Computed values

* Ge₃WN₄ in P6₃: r2SCAN magnetic moment per atom 0.00 Bohr magnetons per atom